ScCo2Si2 [No. 139]
functional: HSE06
electronic density of states near the Fermi level (within about 0.4 eV): 0.261 states/eV per atom

CaTaO3 [I4/mcm]
functional: r2SCAN
volume: 12.4 Å^3/atom